Simulation summary

compound, case, method, remark, (-/+) CTL below the CBM [eV]
single F-for-O substitution in a low-density model of amorphous InGaZnO₄ at 4.75 g/cm³, "on O site, pre-defect bond distances to Ga/Zn/Zn = 1.80/1.91/2.10 Å", r2SCAN, a learned potential made the glass; not checked against measurements; one site in one model; in a larger cell the conduction band may take its electrons, -0.77
nitrogen substituting for oxygen in amorphous gallium zinc oxide with Ga:Zn = 1:1, "O site, original bond lengths 1.91 Å (Ga) and 1.98, 2.00, 2.02 Å (Zn)", HSE06 (relaxed in HSE06), "a learned potential made the glass; not checked against measurements, and a related check on crystals missed; the RPA puts such levels lower in energy; one site in one model", 0.90